First-principles data

Mg-Pd-Au compound MgPd<sub>2</sub>Au<sub>5</sub> (space group Pbam, no. 55) | DFT-r2SCAN | lightness (L*) 81 | a* 3 | b* coordinate in CIELAB colour space 5 | chroma in the CIE L*a*b* colour space 6
Ca-Rh-Ag compound CaRhAg (space group Imma, no. 74) | DFT-r2SCAN | lightness (L*) 80 | a* 1 | b* coordinate in CIELAB colour space 1 | chroma in the CIE L*a*b* colour space 1
Zr<sub>5</sub>Ge<sub>3</sub>P (space group P6<sub>3</sub>/mcm, no. 193) | DFT-r2SCAN | lightness (L*) 77 | a* -1 | b* coordinate in CIELAB colour space 5 | chroma in the CIE L*a*b* colour space 6
lanthanum copper phosphide LaCu<sub>6</sub>P<sub>2</sub> (space group P4/mmm, no. 123) | DFT-r2SCAN | lightness (L*) 76 | a* 1 | b* coordinate in CIELAB colour space 4 | chroma in the CIE L*a*b* colour space 4